{"formula": "Mn3Co5Ni2", "sg": "P4/mmm", "xc": "GGA-PBEsol", "remark": "not the ground state; doubtful", "density of states within about 0.4 eV of the Fermi level [states/eV per atom]": 1.401, "spin polarisation near the Fermi level [%]": -5.31}